First-principles data

## FeZnO2 [P-4m2], element: Fe
r²SCAN+U, with a core hole and no reference results
mean Fe 2p3/2 binding energy with a core hole in r2SCAN+U: 709.46 eV

## CdAg5Si [P4/mmm]
r²SCAN results
spin polarisation of the current, negative for the minority spin: 0.00 %
lowest plasma frequency of any direction: 6.79 eV
highest plasma frequency of any direction: 7.21 eV
resistivity times mean free path: 10.9 10⁻¹⁶ Ω m²
resistivity times mean free path, along the best axis: 10.4 10⁻¹⁶ Ω m²
resistivity times mean free path, along the worst axis: 12.0 10⁻¹⁶ Ω m²

## ordered W0.5Mo0.5AlB [Amm2], (017) face
r²SCAN results
surface energy: 2.23 J/m²

## MnNiTl2O6 [R3]
r²SCAN+U results
remark: the magnetic order is undecided
largest atomic moment: 2.69 μB
magnetisation: 0.10 T
lead of parallel spins over the best other order: -6 meV per magnetic atom